Computed values

We ran r²SCAN on an In-on-Hf substitution (In(Hf)) in HfTiTe4 in Imma, #74 (sublattice concentration 1/4) and found that its density of states within about 0.4 eV of the Fermi level is 0.350 states/eV per atom.
We ran HSE on Lu5Rh3 in P63/mcm and found that its density of states within about 0.4 eV of the Fermi level is 0.544 states/eV per atom.
When a neutral Mo-on-Ta antisite in a sheet of TaMoSe4 (36-atom cell) is calculated with r2SCAN+SOC, the density of states within about 0.4 eV of the Fermi level is 0.441 states/eV per atom.
We ran optB86b-vdW+SOC on infinite-layer LaNiO2 and found that its density of states within about 0.4 eV of the Fermi level is 0.317 states/eV per atom, its largest spin moment on one atom is 0.129 μB and its largest orbital moment on one atom, in size is 0.021 μB.
When Sc2Rh4ZnSn in R-3m, #166 is calculated with N12, the density of states within about 0.4 eV of the Fermi level is 0.345 states/eV per atom.
When a P-on-Se substitution (P(Se)) in parkerite-type Rh3Bi2Se2 (25% P doping) is calculated with HSE (remark: doubtful: this method may have relaxed the cell to another structure than the given one), the density of states within about 0.4 eV of the Fermi level is 0.340 states/eV per atom.
We ran r²SCAN on a neutral Ga vacancy defect (Vac(Ga)) in In2GaTe2Se in I4mm, #107 (cell size N_atoms = 30) and found that its density of states within about 0.4 eV of the Fermi level is 0.377 states/eV per atom.
When LaYCo2 in C2, #5 is calculated with GGA-PBEsol (remark: doubtful: it relaxed to a cell whose proportions differ from the given one's by over 8%), the density of states within about 0.4 eV of the Fermi level is 1.184 states/eV per atom.
When a neutral C vacancy defect (Vac(C)) (next to 4 Nb and 2 Ti) in TiNb4TaC6 in P1, #1 (cell size N_atoms = 36) is calculated with HSE, the density of states within about 0.4 eV of the Fermi level is 0.269 states/eV per atom.
We ran r2SCAN+rVV10 on Ti3FeCo2 in P4/mmm, #123 (remark: doubtful) and found that its density of states within about 0.4 eV of the Fermi level is 0.548 states/eV per atom, its spin polarisation near the Fermi level is 51.39 % and its largest spin moment on one atom is 1.463 μB.
We ran r2SCAN+rVV10 on a Sn-on-Si substitution (Sn(Si)) in B20 nickel monosilicide (25% Sn doping) and found that its density of states within about 0.4 eV of the Fermi level is 0.389 states/eV per atom.
We ran HSEsol on a Pb-on-Si substitution (Pb(Si)) in LaRh6Si3Sb in P-6m2, #187 (sublattice concentration 1/9) and found that its density of states within about 0.4 eV of the Fermi level is 0.289 states/eV per atom.